* LuO₂ [C2/m], (010) slab, 3.6 Å thick layer: optB88-vdW electron affinity 2.56 eV